We ran hybrid DFT (HSE06) on the (10-10) surface of Ba2Ag (P-3m1) (16.4 Å film) and found that its workfunction is 2.26 eV. We ran DFT (r2SCAN) on PdAg (P-6m2, No. 187) and found that its a-axis length is 2.819 Å and its unit-cell edge length c is 4.645 Å. We ran optB88-vdW on a sheet of Hf4SnS10 (C2/m) (2 layers) and found that its EA is 5.54 eV. We ran DFT (PBEsol) on B replacing C (site 2 of 2) in Nb7C3N4 (P-6m2, No. 187) (with 11.1% boron) and found that its DOS within ~0.4 eV of EF is 0.496 states/eV per atom. When a (11-20) slab of Hf2AsP (P6_3/mmc, No. 194) (thickness t = 7.4 Å) is calculated with DFT (LDA) (remark: doubtful: it includes the strain energy of another functional's geometry), the surface energy is 2.04 J m⁻². We ran rMS-RPBEl on LaY2AlO6 (Pmn2_1, No. 31) and found that its theoretical largest energy gap near the Fermi level is 4.151 eV and its theoretical HOMO-LUMO gap is 4.151 eV. We ran DD-r2SCANH on a neutral vacant P site (next to 4 In) in In5AlP2As4 (P3m1, No. 156) (48-atom simulation cell) (remark: doubtful) and found that its total spin moment ms of the cell is 0.500 μ_B and its largest single-site spin moment (m_max) is 0.055 μ_B. We ran LDA+U+SOC on UOSe (P4/nmm, No. 129) (remark: doubtful) and found that its DOS within ~0.4 eV of EF is 0.040 states/eV per atom. When a neutral H interstitial in Zr2VS4Te2 (Cm) (27-atom cell, from the pure elements) is calculated with SevenNet-l3i5 (machine-learned potential) (remark: doubtful: it includes the strain energy of another functional's geometry), the E_f is 0.27 eV. When Pd3AuSb8 (R-3, No. 148) is calculated with DFT (PBEsol), the DOS within ~0.4 eV of EF is 0.352 states/eV per atom. We ran r2SCAN+SOC on a (1 1 0) slab of Mo5Ag (C2/m, No. 12) (thickness t = 7.7 Å) and found that its workfunction is 3.94 eV. We ran DFT (r2SCAN) on the (11-20) surface of In2Al3P4Sb (R3m) (8.2 Å film) and found that its surface energy is 0.71 J m⁻². When Pd substituting for Cu in BaCu2Al3 (P6/mmm) (1 in 12) is calculated with hybrid DFT (HSE06), the ΔE_sub is -1.40 eV. When Sc2GeS (R-3m, No. 166) is calculated with r2SCAN+rVV10, the DOS within ~0.4 eV of EF is 0.262 states/eV per atom. When the (100) surface of BeAg2SnSe4 (I-4) (5.9 Å film) is calculated with DFT (PBEsol), the EA is 5.21 eV. When SrAgTeF (P4/nmm, No. 129) is calculated with hybrid DFT (HSE06), the theoretical largest energy gap near the Fermi level is 2.233 eV and the theoretical HOMO-LUMO gap is 2.233 eV.